Q: What does PBEsol give for PbCeTeO₆ [P2₁2₁2₁]?
A: The modulus of rigidity is 44 GPa and the Young's modulus is 117 GPa.

Task: estimate the r2SCAN+U result for Cu3Co4AuO8 [P-6m2].
Answer: modulus of rigidity 75 GPa and Young's modulus 200 GPa

Q: What does r2SCAN give for ZrBr2 [P63/mmc]?
A: The modulus of rigidity is 16 GPa and the Young's modulus is 40 GPa.

Task: estimate the r2SCAN result for WRe₃Co [Amm2].
Answer: modulus of rigidity 108 GPa and Young's modulus 293 GPa

Q: What does r2SCAN give for Sc₆SeS₅ [P3̄m1]?
A: The modulus of rigidity is 56 GPa and the Young's modulus is 142 GPa.

Q: What does r2SCAN+U give for Nb₂VO₄ [Cm]?
A: The modulus of rigidity is 118 GPa and the Young's modulus is 288 GPa.

Q: What does r2SCAN+U give for CuNb2O6 [Pbcn]?
A: The modulus of rigidity is 68 GPa and the Young's modulus is 175 GPa.

Q: What does r2SCAN give for CdAl₂SiP₄ [I4̄2m]?
A: The modulus of rigidity is 47 GPa and the Young's modulus is 121 GPa.

Task: estimate the r2SCAN result for Re₇Ir [P3̄m1].
Answer: modulus of rigidity 198 GPa and Young's modulus 507 GPa

Task: estimate the r2SCAN result for SrCu9Ge4 [I4/mcm].
Answer: modulus of rigidity 60 GPa and Young's modulus 153 GPa

Task: estimate the r2SCAN result for MoRuB₄ [Pmma].
Answer: modulus of rigidity 247 GPa and Young's modulus 584 GPa

Task: estimate the PBEsol result for Mo₃Re₄Al [Im3̄m].
Answer: modulus of rigidity 132 GPa and Young's modulus 347 GPa

Q: What does r2SCAN give for Sr₅Hf₂Ta₁₁Fe₈Ru₄Sb₁₃S₅ [P4̄m2]?
A: The modulus of rigidity is 63 GPa and the Young's modulus is 161 GPa.

Q: What does r2SCAN give for Sr₂CaOs₉Pt₃Sb₃₆ [P3̄]?
A: The modulus of rigidity is 67 GPa and the Young's modulus is 167 GPa.

Task: estimate the r2SCAN+rVV10 result for LiIn₃GaP₃TeS [P2].
Answer: modulus of rigidity 27 GPa and Young's modulus 69 GPa

Q: What does PBEsol give for TiTaRe₂ [Fm3̄m]?
A: The modulus of rigidity is 125 GPa and the Young's modulus is 327 GPa.